According to PBEsol on HSE06 geometries, the lithium–iron complex (Li<sub>Ga</sub>–Fe<sub>Ga</sub>) in wurtzite GaN (charge +1, spin 3, about Cs symmetry, nucleus: Li with 4 N at 1.97 to 2.20 Å, part of the defect, 3.09 Å from the atom with the most spin) (remark: may be spin-contaminated; not a gapped ground state in this method) has an a<sub>iso</sub>(⁷Li) of -0.68 MHz, an anisotropic ⁷Li hyperfine constant b (A∥ = a + 2b) of -0.30 MHz, a quadrupole coupling constant χ(⁷Li) of 0.15 MHz and a net unpaired spin inside the atomic Voronoi polyhedron of 0.049 electrons.